Relaxed structures from a DFT study of Ga on Si's site next to S on C's site in SiC (P63mc); 4H polytype

They can include metastable forms, forms that only their symmetry keeps from distorting, and reference structures, such as a clean host or a free molecule. Many lattices were held, and may come from another functional. Learned potentials proposed many of the starting structures, and made any amorphous part.

A supercell with the defect (79 C, 1 Ga, 1 S and 79 Si atoms, net moment 1 μB), relaxed in r2SCAN:
160
Lattice="-6.1558 10.6622 0 7.6948 -2.6655 -10.0772 -12.3116 -5.3311 0" pbc="T T T"
Si 1.558 -2.655 -10.061
Si 7.682 -2.663 -10.075
Si 4.606 -2.647 -10.064
Si -3.074 -0.007 -10.076
Si 0.021 -0.023 -10.073
Si 1.575 2.66 -10.073
Si 0.009 5.337 -10.073
Si 3.074 5.33 -10.075
Si -4.827 2.546 -9.987
Si -1.325 2.545 -9.983
Si -3.077 5.765 -9.913
C -6.155 -5.325 -8.19
C -3.077 -5.332 -8.191
C -7.695 -2.668 -8.189
C -4.616 -2.661 -8.192
C -1.541 -2.665 -8.191
C 1.525 -2.653 -8.174
C 4.631 -2.653 -8.178
C -9.236 -0.001 -8.187
C -6.167 -0.005 -8.193
C -3.075 0.003 -8.195
C 0.003 0.001 -8.184
C 3.074 0 -8.192
C -4.641 2.65 -8.155
C -10.774 2.665 -8.188
C -7.703 2.66 -8.192
C -1.513 2.653 -8.151
C 1.547 2.665 -8.183
C -6.152 5.333 -8.196
C -0.001 5.332 -8.186
C -3.075 5.333 -8.121
Si -4.62 -6.219 -7.559
Si -6.155 -3.551 -7.559
Si -3.078 -3.553 -7.562
Si -0.003 -3.547 -7.555
Si -7.702 -0.895 -7.554
Si -4.62 -0.882 -7.569
Si -1.536 -0.892 -7.557
Si 4.615 -0.887 -7.564
Si -9.242 1.777 -7.555
Si 3.082 1.773 -7.554
Si -7.691 4.439 -7.569
Si 1.54 4.442 -7.552
Si -3.078 7.136 -7.564
Si -0.001 7.117 -7.551
Si 1.535 -0.888 -7.548
Si -6.185 1.761 -7.533
Si -3.076 1.769 -7.549
Si 0.027 1.763 -7.526
Si -4.623 4.445 -7.545
Si -1.531 4.446 -7.539
C -7.718 -6.226 -5.684
C -9.236 -3.556 -5.661
C -6.157 -3.551 -5.667
C -3.081 -3.553 -5.67
C -10.773 -0.888 -5.659
C -7.697 -0.889 -5.661
C -4.618 -0.862 -5.691
C -1.543 -0.887 -5.664
C 1.53 -0.887 -5.657
C -12.315 1.778 -5.657
C -9.237 1.778 -5.66
C -6.162 1.775 -5.655
C -3.075 1.785 -5.664
C -10.776 4.444 -5.666
C -7.677 4.431 -5.689
C -4.617 4.442 -5.661
C -1.533 4.445 -5.653
C -6.16 7.106 -5.662
C -3.085 7.116 -5.658
C 0.005 1.775 -5.645
Si -6.188 -5.346 -5.065
Si -4.617 -2.629 -5.067
Si -9.206 5.317 -5.067
Si -10.768 -2.665 -5.03
Si -7.695 -2.668 -5.04
Si -1.542 -2.668 -5.042
Si -12.308 0.004 -5.032
Si -9.233 0.001 -5.035
Si -6.158 0.002 -5.038
Si -3.078 0.008 -5.041
Si -0.004 -0.004 -5.03
Si 3.068 -0.002 -5.039
Si -10.776 2.67 -5.037
Si -7.696 2.665 -5.037
Si -4.618 2.668 -5.039
Si -1.535 2.67 -5.031
Si -6.152 5.329 -5.041
Si -3.077 5.337 -5.041
Si -4.621 7.996 -5.037
Si -1.55 7.996 -5.04
C -7.696 -2.67 -3.151
C -4.615 -2.534 -3.212
C -6.162 0.014 -3.154
C -3.07 0.023 -3.155
C -4.613 2.668 -3.157
C -12.426 5.267 -3.205
C -9.121 5.269 -3.209
C -6.132 5.328 -3.152
C -3.074 5.326 -3.152
C -7.696 7.993 -3.152
C -9.261 -5.334 -3.149
C -10.772 -2.665 -3.145
C -12.306 0.002 -3.145
C -9.232 0 -3.146
C -0.011 -0.002 -3.144
C -13.865 2.647 -3.15
C -10.772 2.67 -3.143
C -7.684 2.653 -3.15
C -1.533 2.673 -3.147
C -4.624 7.994 -3.148
Ga -10.773 6.222 -2.811
Si -7.716 -4.457 -2.54
Si -10.787 -4.445 -2.52
Si -12.307 -1.773 -2.517
Si -9.231 -1.779 -2.518
Si -6.155 -1.76 -2.541
Si -3.076 -1.755 -2.541
Si -13.853 0.879 -2.523
Si -10.769 0.891 -2.518
Si -7.689 0.889 -2.517
Si -4.616 0.896 -2.525
Si -1.54 0.899 -2.514
Si -15.399 3.549 -2.525
Si -12.333 3.546 -2.54
Si -9.212 3.55 -2.539
Si -6.149 3.552 -2.524
Si -3.075 3.554 -2.521
Si -7.675 6.207 -2.541
Si -4.606 6.216 -2.523
Si -6.161 8.883 -2.518
C -10.788 -4.441 -0.625
C -12.308 -1.772 -0.624
C -9.236 -1.777 -0.624
C -6.197 -1.753 -0.648
C -13.85 0.876 -0.627
C -10.768 0.891 -0.624
C -7.688 0.888 -0.621
C -4.616 0.908 -0.637
C -1.539 0.902 -0.622
C -15.396 3.549 -0.628
C -12.328 3.526 -0.628
C -9.217 3.531 -0.629
C -6.15 3.554 -0.625
C -3.075 3.555 -0.626
C -13.885 6.216 -0.628
C -7.658 6.219 -0.627
C -4.602 6.22 -0.625
C -9.188 8.913 -0.646
C -6.154 8.885 -0.622
S -10.768 6.275 -0.547
Si -13.847 -2.66 0
Si -10.776 -2.663 0
Si -7.701 -2.659 -0.002
Si -15.384 -0.008 0.001
Si -12.307 -0.001 -0.001
Si -9.227 0.001 0
Si -13.875 2.637 -0.002
Si -4.612 2.668 -0.004
Si -15.428 5.323 -0.001

A supercell with the defect (47 C, 1 Ga, 1 S and 47 Si atoms, net moment 1 μB), relaxed in r2SCAN:
96
Lattice="9.2337 5.3311 0 -9.2337 5.3311 0 0 5.3311 10.0772" pbc="T T T"
Si -6.125 5.321 0.001
Si 3.047 5.322 0.002
Si -3.066 5.352 0.014
Si -0.01 5.351 0.012
Si -4.637 7.978 0.003
Si -1.54 7.997 0.001
Si 1.561 7.981 0.003
Si -1.537 3.057 0.145
Si 5.93 5.203 0.094
Si 0.221 10.54 0.093
C -1.54 2.678 1.949
C 1.537 2.662 1.885
C -6.155 5.328 1.887
C -3.091 5.344 1.901
C 0.012 5.345 1.899
C 3.076 5.327 1.887
C 6.13 5.321 1.922
C -4.625 7.994 1.892
C -1.539 8 1.889
C 1.545 7.995 1.892
C 4.617 7.992 1.884
C 0.024 10.653 1.921
Si 0.008 1.78 2.533
Si -4.619 4.443 2.514
Si 1.544 4.444 2.514
Si 4.592 4.427 2.544
Si -1.539 4.475 2.522
Si -6.156 7.099 2.525
Si -3.086 7.109 2.527
Si 0.009 7.111 2.528
Si 3.077 7.098 2.522
Si 6.149 7.111 2.535
Si -1.538 9.775 2.517
Si 1.563 9.76 2.544
C 1.559 4.428 4.392
C -1.537 4.455 4.418
C -6.152 7.098 4.415
C -3.075 7.111 4.415
C 0 7.111 4.415
C 3.076 7.099 4.414
C 6.152 7.113 4.418
C -4.616 9.767 4.425
C -1.537 9.799 4.389
C 1.541 9.768 4.425
C 4.6 9.759 4.392
C 0.006 12.445 4.418
Si -3.106 5.317 5.015
Si 0.03 5.317 5.016
Si 3.081 5.325 5.041
Si -7.685 7.993 5.039
Si -4.615 7.99 5.042
Si -1.538 8.034 5.016
Si 1.538 7.991 5.042
Si 4.608 7.993 5.039
Si 7.696 8.009 5.034
Si -3.077 10.671 5.038
Si 0.001 10.672 5.038
Si 3.076 10.656 5.041
C 0.113 5.269 6.872
C -4.612 7.991 6.928
C 1.534 7.991 6.928
C 4.599 7.983 6.926
C -1.539 8.13 6.869
C 6.043 10.6 6.872
C -6.135 10.655 6.927
C -3.08 10.685 6.924
C 0.003 10.686 6.924
C 3.057 10.655 6.928
C -1.539 13.34 6.926
C 1.556 13.314 6.926
Ga -1.539 6.223 7.262
Si 1.557 6.206 7.537
Si -3.077 8.908 7.536
Si -0.002 8.91 7.535
Si 6.133 8.879 7.535
Si 4.598 11.537 7.538
Si 0.021 14.211 7.535
Si -6.149 8.881 7.553
Si 3.069 8.881 7.553
Si -4.616 11.553 7.554
Si -1.539 11.566 7.551
Si 1.537 11.553 7.554
C 1.572 6.221 9.446
C -3.115 8.915 9.436
C 0.038 8.918 9.434
C 6.138 8.859 9.446
C -1.539 11.572 9.445
C 4.582 11.551 9.446
C 0.015 14.194 9.447
S -1.546 6.266 9.528
C -6.151 8.884 9.451
C 3.072 8.883 9.451
C -4.613 11.554 9.451
C 1.533 11.557 9.453
Si -4.621 7.998 10.076
Si 1.542 7.999 10.076

A supercell with the defect (47 C, 1 Ga, 1 S and 47 Si atoms, net moment 1 μB), relaxed in HSE06:
96
Lattice="9.2337 5.3311 0 -9.2337 5.3311 0 0 5.3311 10.0772" pbc="T T T"
Si -4.621 2.67 0
Si 1.542 2.671 0
Si -6.13 5.321 0.003
Si 3.053 5.322 0.005
Si -3.08 5.363 0.008
Si 0.004 5.362 0.007
Si -4.639 7.984 0.006
Si -1.541 7.997 0.003
Si 1.563 7.985 0.005
Si -1.535 2.977 0.114
Si 5.901 5.184 0.109
Si 0.241 10.528 0.105
C -1.54 2.692 1.934
C 1.539 2.664 1.885
C -6.155 5.331 1.888
C -3.084 5.341 1.895
C 0.004 5.343 1.894
C 3.074 5.331 1.889
C 6.132 5.325 1.928
C -4.625 7.993 1.894
C -1.54 8.002 1.89
C 1.543 7.995 1.893
C 4.616 7.994 1.885
C 0.022 10.657 1.926
Si 0.007 1.783 2.53
Si -4.619 4.445 2.511
Si 1.544 4.446 2.511
Si 4.591 4.429 2.54
Si -1.539 4.478 2.538
Si -6.153 7.099 2.526
Si -3.085 7.11 2.525
Si 0.007 7.112 2.527
Si 3.075 7.098 2.523
Si 6.149 7.115 2.533
Si -1.537 9.78 2.517
Si 1.563 9.761 2.541
C 1.56 4.429 4.39
C -1.536 4.454 4.423
C -6.152 7.099 4.417
C -3.075 7.11 4.415
C 0 7.11 4.416
C 3.077 7.1 4.415
C 6.154 7.115 4.417
C -4.615 9.767 4.425
C -1.536 9.799 4.39
C 1.542 9.768 4.425
C 4.6 9.76 4.39
C 0.005 12.446 4.416
Si -3.109 5.317 5.015
Si 0.034 5.318 5.015
Si 3.083 5.325 5.039
Si -7.685 7.995 5.037
Si -4.614 7.992 5.042
Si -1.538 8.035 5.014
Si 1.538 7.992 5.041
Si 4.609 7.994 5.037
Si 7.696 8.006 5.036
Si -3.077 10.671 5.036
Si 0.002 10.672 5.035
Si 3.076 10.656 5.04
C 0.114 5.269 6.872
C -4.61 7.993 6.931
C 1.532 7.993 6.93
C 4.598 7.984 6.925
C -1.538 8.13 6.871
C 6.042 10.6 6.872
C -6.136 10.657 6.927
C -3.081 10.687 6.925
C 0.004 10.688 6.924
C 3.058 10.656 6.928
C -1.539 13.339 6.927
C 1.556 13.315 6.926
Ga -1.539 6.223 7.253
Si 1.558 6.208 7.538
Si -3.075 8.911 7.537
Si -0.003 8.913 7.536
Si 6.132 8.879 7.535
Si 4.598 11.539 7.539
Si 0.022 14.21 7.536
Si -6.148 8.883 7.552
Si 3.068 8.882 7.553
Si -4.618 11.554 7.553
Si -1.539 11.566 7.552
Si 1.538 11.555 7.553
C 1.572 6.226 9.445
C -6.149 8.885 9.449
C -3.101 8.919 9.445
C 0.025 8.922 9.443
C 3.07 8.885 9.45
C 6.139 8.854 9.444
C 4.581 11.558 9.445
C 0.014 14.191 9.446
S -1.549 6.235 9.528
C -4.62 11.556 9.451
C -1.539 11.565 9.451
C 1.538 11.558 9.451

A supercell with the defect (47 C, 1 Ga, 1 S and 47 Si atoms, net moment 1 μB), relaxed in PBEsol:
96
Lattice="9.2337 5.3311 0 -9.2337 5.3311 0 0 5.3311 10.0772" pbc="T T T"
Si -4.622 2.67 0.001
Si 1.542 2.671 0.001
Si -6.131 5.321 0.003
Si 3.053 5.323 0.005
Si -3.081 5.363 0.008
Si 0.005 5.362 0.006
Si -4.639 7.984 0.006
Si -1.541 7.997 0.004
Si 1.563 7.986 0.005
Si -1.535 2.973 0.112
Si 5.901 5.184 0.108
Si 0.243 10.527 0.105
C -1.54 2.692 1.936
C 1.539 2.664 1.885
C -6.155 5.332 1.888
C -3.083 5.341 1.894
C 0.003 5.342 1.893
C 3.074 5.332 1.889
C 6.133 5.326 1.93
C -4.625 7.994 1.894
C -1.54 8.002 1.891
C 1.542 7.996 1.893
C 4.615 7.994 1.885
C 0.02 10.658 1.928
Si 0.008 1.783 2.53
Si -4.619 4.444 2.51
Si 1.544 4.445 2.51
Si 4.591 4.43 2.541
Si -1.539 4.479 2.54
Si -6.154 7.1 2.527
Si -3.084 7.11 2.525
Si 0.006 7.112 2.527
Si 3.076 7.099 2.523
Si 6.148 7.115 2.533
Si -1.537 9.779 2.517
Si 1.562 9.762 2.541
C 1.56 4.429 4.39
C -1.536 4.454 4.424
C -6.152 7.1 4.417
C -3.074 7.11 4.415
C 0 7.11 4.415
C 3.077 7.1 4.415
C 6.155 7.114 4.418
C -4.615 9.767 4.425
C -1.536 9.798 4.391
C 1.542 9.768 4.425
C 4.601 9.76 4.389
C 0.005 12.446 4.416
Si -3.108 5.318 5.015
Si 0.033 5.319 5.016
Si 3.082 5.326 5.039
Si -7.685 7.995 5.038
Si -4.613 7.992 5.042
Si -1.537 8.033 5.014
Si 1.539 7.992 5.042
Si 4.609 7.995 5.037
Si 7.697 8.006 5.037
Si -3.077 10.67 5.037
Si 0.003 10.671 5.036
Si 3.077 10.657 5.041
C 0.111 5.27 6.874
C -4.611 7.993 6.931
C 1.533 7.994 6.93
C 4.598 7.985 6.925
C -1.539 8.126 6.873
C 6.046 10.602 6.874
C -6.137 10.657 6.926
C -3.081 10.686 6.925
C 0.003 10.687 6.924
C 3.059 10.656 6.927
C -1.539 13.338 6.927
C 1.556 13.316 6.925
Ga -1.539 6.223 7.253
Si 1.557 6.21 7.539
Si -3.076 8.91 7.538
Si -0.002 8.912 7.536
Si 6.133 8.878 7.536
Si 4.598 11.54 7.539
Si 0.02 14.209 7.537
Si -6.15 8.884 7.552
Si 3.069 8.883 7.553
Si -4.619 11.554 7.552
Si -1.54 11.565 7.552
Si 1.538 11.555 7.553
C 1.573 6.229 9.443
C -6.15 8.886 9.448
C -3.103 8.919 9.444
C 0.027 8.922 9.442
C 3.071 8.886 9.449
C 6.141 8.852 9.442
C 4.581 11.56 9.443
C 0.012 14.189 9.445
S -1.549 6.233 9.521
C -4.621 11.556 9.45
C -1.54 11.564 9.45
C 1.538 11.559 9.45

A supercell with the defect (47 C, 1 Ga, 1 S and 47 Si atoms, net moment 1 μB), relaxed in RPBE:
96
Lattice="9.2337 5.3311 0 -9.2337 5.3311 0 0 5.3311 10.0772" pbc="T T T"
Si -4.622 2.671 0
Si 1.542 2.671 0
Si -6.132 5.321 0.003
Si 3.054 5.323 0.005
Si -3.08 5.362 0.008
Si 0.004 5.361 0.007
Si -4.638 7.985 0.006
Si -1.541 7.997 0.003
Si 1.563 7.987 0.005
Si -1.536 2.978 0.115
Si 5.898 5.183 0.109
Si 0.246 10.525 0.106
C -1.54 2.691 1.937
C 1.539 2.663 1.885
C -6.155 5.331 1.888
C -3.084 5.341 1.895
C 0.004 5.342 1.894
C 3.075 5.331 1.889
C 6.134 5.327 1.931
C -4.624 7.993 1.894
C -1.54 8.002 1.891
C 1.543 7.995 1.893
C 4.615 7.994 1.885
C 0.02 10.658 1.929
Si 0.008 1.783 2.531
Si -4.619 4.444 2.51
Si 1.545 4.445 2.511
Si 4.591 4.43 2.54
Si -1.539 4.478 2.539
Si -6.153 7.099 2.527
Si -3.085 7.11 2.525
Si 0.007 7.112 2.528
Si 3.075 7.099 2.523
Si 6.149 7.115 2.534
Si -1.537 9.78 2.518
Si 1.563 9.762 2.541
C 1.561 4.429 4.389
C -1.536 4.454 4.423
C -6.152 7.099 4.417
C -3.074 7.11 4.415
C 0 7.11 4.416
C 3.077 7.1 4.414
C 6.154 7.115 4.418
C -4.615 9.767 4.425
C -1.536 9.8 4.39
C 1.541 9.768 4.425
C 4.6 9.759 4.389
C 0.005 12.446 4.416
Si -3.109 5.318 5.014
Si 0.034 5.318 5.015
Si 3.083 5.326 5.039
Si -7.685 7.995 5.038
Si -4.614 7.992 5.042
Si -1.538 8.035 5.014
Si 1.538 7.992 5.041
Si 4.608 7.995 5.038
Si 7.696 8.007 5.037
Si -3.077 10.671 5.037
Si 0.002 10.672 5.036
Si 3.076 10.656 5.041
C 0.117 5.267 6.872
C -4.61 7.993 6.931
C 1.532 7.993 6.93
C 4.597 7.984 6.925
C -1.539 8.133 6.871
C 6.039 10.598 6.872
C -6.135 10.656 6.926
C -3.081 10.687 6.925
C 0.003 10.689 6.924
C 3.058 10.655 6.927
C -1.539 13.339 6.927
C 1.557 13.315 6.925
Ga -1.539 6.223 7.252
Si 1.559 6.209 7.538
Si -3.077 8.912 7.537
Si -0.001 8.913 7.536
Si 6.133 8.877 7.536
Si 4.597 11.54 7.539
Si 0.021 14.208 7.537
Si -6.149 8.883 7.552
Si 3.068 8.882 7.553
Si -4.618 11.554 7.553
Si -1.539 11.566 7.552
Si 1.538 11.555 7.553
C 1.573 6.229 9.442
C -6.15 8.886 9.448
C -3.104 8.918 9.443
C 0.028 8.921 9.441
C 3.07 8.885 9.449
C 6.142 8.852 9.441
C -1.539 11.564 9.45
C 4.581 11.561 9.442
C 0.011 14.188 9.444
S -1.549 6.234 9.529
C -4.62 11.556 9.451
C 1.538 11.558 9.451
